With r²SCAN, we obtain for Cd substituting for Mg in MgIr2In (Fm-3m) (1 in 8) a lattice constant a of 6.329 Å, a mean distance from the doped site to its 8 nearest neighbours of 2.763 Å and a change in volume per atom of 0.661 %.
With PBEsol+DMFT, we obtain for Ba2LaRuO6 (R-3) (remark: not the ground state) a largest lasting moment of a d shell in the paramagnet of 2.407 μB and a largest instantaneous moment of a d shell of 2.717 μB.